Computed values

Cd1 Hg1 Mg2 Te4 (space group I-4) ((001) biaxial strain, ε = -3%) was studied in DFT-HSE06, where its calculated smallest direct gap equals 1.915 eV, its hole mass (harmonic mean over directions) equals 0.306 m_e, its energy relative to the unstrained cell equals 8.398 meV/atom and its mean in-plane stress, positive in tension equals -1.307 GPa.